Calculated properties

pyrite-type PtBi2 (space group Pa-3) | PBEsol + spin-orbit coupling | plasma energy 2.1 eV | root mean square Fermi speed 0.49 ×10⁶ m/s | states of both spins at Fermi level 0.19 per eV per atom | electron phonon coupling lambda 0.14 | transport electron phonon coupling 0.14 | phonon energy below which half of the transport coupling lies 8.2 meV
neodymium copper silicide NdCuSi (space group P6_3/mmc) | r2SCAN | plasma energy 2.9 eV | root mean square Fermi speed 0.39 ×10⁶ m/s | states of both spins at Fermi level 0.44 per eV per atom | electron phonon coupling lambda 0.31 | transport electron phonon coupling 0.35 | phonon energy below which half of the transport coupling lies 16 meV
barium palladium silicide BaPdSi (space group P2_13) | r2SCAN | plasma energy 2.2 eV | root mean square Fermi speed 0.47 ×10⁶ m/s | coupling weighted logarithmic mean phonon energy 16 meV | coupling weighted root mean square phonon energy 22 meV | lambda times mean square phonon energy 86 meV² | phonon energy below which half of lambda lies 15 meV
Ca2Pt2Cd intermetallic (space group Immm) | r2SCAN | plasma energy (a) 5.7 eV | plasma energy (b) 5.2 eV | plasma energy (c) 4.2 eV
Ti3NiAl2O (space group Fd-3m) | r2SCAN | plasma energy 1.8 eV | root mean square Fermi speed 0.17 ×10⁶ m/s | states of both spins at Fermi level 0.53 per eV per atom | electron phonon coupling lambda 0.40 | transport electron phonon coupling 0.40 | phonon energy below which half of the transport coupling lies 25 meV
SrAu2Si2 (space group I4/mmm) | r2SCAN | plasma energy (a) 5.4 eV | plasma energy (c) 6.2 eV
α-AuTi | r2SCAN | plasma energy 4.1 eV | root mean square Fermi speed 0.46 ×10⁶ m/s | coupling weighted logarithmic mean phonon energy 16 meV | coupling weighted root mean square phonon energy 22 meV | lambda times mean square phonon energy 120 meV² | phonon energy below which half of lambda lies 15 meV
ordered W0.75Mo0.25 (space group I4/mmm) | PBEsol + spin-orbit coupling | plasma energy 7.0 eV | root mean square Fermi speed 0.82 ×10⁶ m/s | coupling weighted logarithmic mean phonon energy 20 meV | coupling weighted root mean square phonon energy 22 meV | lambda times mean square phonon energy 130 meV² | phonon energy below which half of lambda lies 20 meV
BaCu2Ga intermetallic (space group R-3m) | r2SCAN | plasma energy 5.2 eV | root mean square Fermi speed 0.73 ×10⁶ m/s | states of both spins at Fermi level 0.44 per eV per atom | electron phonon coupling lambda 0.53 | transport electron phonon coupling 0.53 | phonon energy below which half of the transport coupling lies 7.9 meV
iridium boride IrB (space group Cmcm) | r2SCAN | plasma energy (a) 4.3 eV | plasma energy (b) 2.9 eV | plasma energy (c) 3.7 eV
GeSbTi (space group P4/nmm) | r2SCAN | plasma energy 4.1 eV | root mean square Fermi speed 0.54 ×10⁶ m/s | coupling weighted logarithmic mean phonon energy 20 meV | coupling weighted root mean square phonon energy 23 meV | lambda times mean square phonon energy 180 meV² | phonon energy below which half of lambda lies 19 meV
niobium antimonide Nb5Sb4 (space group I4/m) | PBEsol + spin-orbit coupling | plasma energy (a) 2.5 eV | plasma energy (c) 3.0 eV
MgAu2Ga intermetallic (space group P6_3/mmc) | PBEsol + spin-orbit coupling | plasma energy 6.1 eV | root mean square Fermi speed 1.07 ×10⁶ m/s | coupling weighted logarithmic mean phonon energy 10 meV | coupling weighted root mean square phonon energy 14 meV | lambda times mean square phonon energy 58 meV² | phonon energy below which half of lambda lies 9.0 meV
SrPd4P2 (space group P42/mnm) | r2SCAN | plasma energy (a) 3.0 eV | plasma energy (c) 4.6 eV
TbPdGa intermetallic (space group Pnma) | r2SCAN | plasma energy 3.8 eV | root mean square Fermi speed 0.45 ×10⁶ m/s | coupling weighted logarithmic mean phonon energy 9.0 meV | coupling weighted root mean square phonon energy 12 meV | lambda times mean square phonon energy 76 meV² | phonon energy below which half of lambda lies 9.4 meV
Sc4NbRu5 intermetallic (space group P4/mmm) | r2SCAN | plasma energy (a) 6.2 eV | plasma energy (c) 4.8 eV
Ca2IrPdZn intermetallic (space group Imm2) | PBEsol + spin-orbit coupling | plasma energy 4.0 eV | root mean square Fermi speed 0.56 ×10⁶ m/s | coupling weighted logarithmic mean phonon energy 12 meV | coupling weighted root mean square phonon energy 15 meV | lambda times mean square phonon energy 48 meV² | phonon energy below which half of lambda lies 12 meV
ordered Ta0.5Nb0.5Pt (space group Cmmm) | PBEsol + spin-orbit coupling | plasma energy (a) 6.3 eV | plasma energy (b) 6.0 eV | plasma energy (c) 6.5 eV
LaCuSb2 (space group P4/nmm) | PBEsol + spin-orbit coupling | plasma energy 4.5 eV | root mean square Fermi speed 0.77 ×10⁶ m/s | states of both spins at Fermi level 0.31 per eV per atom | electron phonon coupling lambda 0.37 | transport electron phonon coupling 0.47 | phonon energy below which half of the transport coupling lies 12 meV
TiP-type AsHf (space group P6_3/mmc) | r2SCAN | plasma energy (a) 3.4 eV | plasma energy (c) 2.4 eV
CaBi (space group P63/mmc) | PBEsol + spin-orbit coupling | plasma energy (a) 1.5 eV | plasma energy (c) 7.1 eV
NiPdSi (space group P-62m) | r2SCAN | plasma energy 3.8 eV | root mean square Fermi speed 0.54 ×10⁶ m/s | coupling weighted logarithmic mean phonon energy 16 meV | coupling weighted root mean square phonon energy 23 meV | lambda times mean square phonon energy 130 meV² | phonon energy below which half of lambda lies 14 meV
VW2Mo (space group F-43m) | r2SCAN | plasma energy 7.1 eV | root mean square Fermi speed 0.84 ×10⁶ m/s | coupling weighted logarithmic mean phonon energy 23 meV | coupling weighted root mean square phonon energy 26 meV | lambda times mean square phonon energy 130 meV² | phonon energy below which half of lambda lies 23 meV
cubic Laves phase HfW2 | r2SCAN | plasma energy 4.6 eV | root mean square Fermi speed 0.64 ×10⁶ m/s | coupling weighted logarithmic mean phonon energy 17 meV | coupling weighted root mean square phonon energy 19 meV | lambda times mean square phonon energy 68 meV² | phonon energy below which half of lambda lies 18 meV
NiIr8 (space group I4/mmm) | PBEsol + spin-orbit coupling | plasma energy (a) 5.2 eV | plasma energy (c) 5.5 eV
As2C3Zr5 (space group R-3m) | r2SCAN | plasma energy 4.0 eV | root mean square Fermi speed 0.49 ×10⁶ m/s | states of both spins at Fermi level 0.40 per eV per atom | electron phonon coupling lambda 0.52 | transport electron phonon coupling 0.58 | phonon energy below which half of the transport coupling lies 25 meV
monoclinic Pt3Si | PBEsol + spin-orbit coupling | plasma energy 1.7 eV | root mean square Fermi speed 0.37 ×10⁶ m/s | coupling weighted logarithmic mean phonon energy 12 meV | coupling weighted root mean square phonon energy 16 meV | lambda times mean square phonon energy 23 meV² | phonon energy below which half of lambda lies 12 meV
Zr3GeN (space group Cmcm) | r2SCAN | plasma energy (a) 4.4 eV | plasma energy (b) 2.2 eV | plasma energy (c) 2.7 eV
PSbTiZr (space group P6_3mc) | PBEsol + spin-orbit coupling | plasma energy (a) 2.2 eV | plasma energy (c) 1.8 eV
Heusler MgPd2Sb | PBEsol + spin-orbit coupling | plasma energy 5.6 eV | root mean square Fermi speed 0.79 ×10⁶ m/s | coupling weighted logarithmic mean phonon energy 7.2 meV | coupling weighted root mean square phonon energy 10 meV | lambda times mean square phonon energy 68 meV² | phonon energy below which half of lambda lies 6.7 meV
La2Cu2In intermetallic (space group P4/mbm) | r2SCAN | plasma energy 3.4 eV | root mean square Fermi speed 0.39 ×10⁶ m/s | coupling weighted logarithmic mean phonon energy 7.7 meV | coupling weighted root mean square phonon energy 9.8 meV | lambda times mean square phonon energy 66 meV² | phonon energy below which half of lambda lies 8.2 meV
MgPd5P (space group P4/mmm) | r2SCAN | plasma energy 4.2 eV | root mean square Fermi speed 0.63 ×10⁶ m/s | coupling weighted logarithmic mean phonon energy 16 meV | coupling weighted root mean square phonon energy 22 meV | lambda times mean square phonon energy 83 meV² | phonon energy below which half of lambda lies 16 meV